Simulation summary

Calculations on AgCuHgPbSe4 (I-4) with PET-OMAD-S (machine-learned potential) yield a modulus of rigidity (Hill average) of 13.62 GPa, an isotropic Young's modulus in the Voigt–Reuss–Hill (VRH) scheme of 37.59 GPa, an elastic stiffness coefficient c11 of 64.65 GPa, an elastic stiffness coefficient c12 of 48.00 GPa, an elastic stiffness coefficient c13 of 47.42 GPa and an elastic stiffness coefficient c33 of 56.44 GPa.